We ran DFT (PBEsol) on cubic tin difluoride (SnF₂) [Fm3̄m] and found that its bulk modulus is 80 GPa. Experiment gives SnF2 (monoclinic, C2/c) a bulk modulus of 17.19 GPa (single crystal, 293 K, adiabatic, Hill average of single-crystal constants, ultrasonic pulse).

When a neutral missing Sc atom (v_Sc) (site 1 of 3) in orthorhombic scandium indium aluminum nitride Sc₃InAlN₅ [Imm2] (30-site supercell, all Δμ = 0 relative to the elemental phases) is calculated with LAK (remark: doubtful: it includes the strain energy of another functional's geometry), the defect formation energy is 9.1 eV.

When the (001) face of monoclinic lithium silver fluoride LiAgF₄ [P2₁/c] (8.1 Å thin film) is calculated with rev-vdW-DF2, the computed band gap is 1.2 eV.

When tetragonal gallium(III) antimonide (GaSb) [I4̄m2] is calculated with PBE+D3(BJ)+SOC, the density of states within about 0.2 eV of the Fermi level is 0.405 states/eV per atom and the mean Fermi velocity is 11.73 10⁵ m/s.

When a neutral Ge vacancy in GeSi3 [Pmn21] (under +1.5% of biaxial strain in the (001) plane, 32-atom cell, Si-rich) is calculated with PET-OMat-S (machine-learned potential), the defect formation energy is 3.7 eV.

We ran r²SCAN+rVV10 on a sheet of Janus SnSSe [P3m1] (5 layers) (remark: doubtful) and found that its electron affinity is 6.2 eV.

We ran optB88-vdW on the (100) face of C54-titanium disilicide (3.6 Å thin film) (remark: doubtful: it includes the strain energy of another functional's geometry) and found that its surface energy is 2.0 J/m2.

When the (111) surface of Cu3Pt [Pm-3m] (6.4 Å film) is calculated with DFT (PBEsol), the surface energy is 1.7 J/m2.